DFT results

When the cubic K<sub>2</sub>SnCl<sub>6</sub> (100)/tetragonal CaO<sub>2</sub> (001) interface, fit 2 is calculated with r2SCAN+rVV10, the interfacial work of separation is 0.188 J/m^2, the shortest nearest-neighbour distance across the interface is 2.87 Å and the interfacial dipole shift is -0.104 eV.